Task: estimate the r²SCAN+SOC result for Ga at the Sn position (Ga_Sn) in intermetallic La₉ScSn₂ (P4/mmm, No. 123) (1-in-4 replacement).
Answer: D(E) averaged from about 0.4 eV below to about 0.4 eV above EF 1.264 states/eV per atom

Q: What does MACE-MPA-0 (machine-learned potential) give for intermetallic ZrNbMn₄ (P-3m1, No. 164)?
A: The formation enthalpy is -0.2 eV atom⁻¹.

Q: What does r2SCAN give for the (110) surface of Sc2HfPd3Ge3 (Amm2) (3.7 Å film)?
A: The surface energy σ is 1.8 J m⁻².

Task: estimate the HSE06 result for a (010)-oriented surface of Na₅InO₄ (sodium indium oxide) (Pmmn, No. 59) (slab thickness = 11.4 Å).
Answer: electron affinity χ 1.8 eV

Q: What does HSE06 give for In₂SiS (P-4m2, No. 115)?
A: The calculated bandgap energy is 0.8 eV.

Q: What does PBEsol give for BaSrAu₂P₂ (barium strontium gold phosphide) (I-4m2, No. 119) (remark: doubtful: it relaxed to a cell whose proportions differ from the given one's by over 8%)?
A: The calculated bandgap energy is 0.0 eV.

Q: What does PBEsol+DMFT give for neutral interstitial He (Heᵢ) in MnRh₂TeO₈ (P2/m, No. 10) (24-atom simulation cell)?
A: The max. long-lived d moment (PM state) is 2.976 Bohr magnetons and the largest instantaneous d-shell magnetic moment is 3.149 Bohr magnetons.

Q: What does mBEEF give for a (100)-oriented intermetallic Ni₂CuAl surface (I4/mmm, No. 139) (slab thickness = 5.6 Å) (remark: doubtful: it includes the strain energy of another functional's geometry)?
A: The surface energy σ is 2.1 J m⁻².